{"compound": "monoclinic ZrO2(-111), hydroxylated (4.5 bridging OH per nm²)", "system": "reaction HfI4 → HfI3* + I*, lateral cell area 1.33 nm², under 10 Pa of gas", "method": "transition-state theory on optB88-vdW//r2SCAN+rVV10", "remark": "r2SCAN+rVV10 missed its lab check on sticking probabilities; includes a rearrangement of the surface; the product can fall back, so it assumes a further step that takes 1 s", "log10 of the site-normalised net rate (s⁻¹) at 150 °C, parallel reactions not considered": -0.2, "log10 of the site-normalised net rate (s⁻¹) at 250 °C, parallel reactions not considered": -0.1, "log10 of the site-normalised net rate (s⁻¹) at 350 °C, parallel reactions not considered": -0.1, "log10 of the site-normalised net rate (s⁻¹) at 450 °C, parallel reactions not considered": 0.0}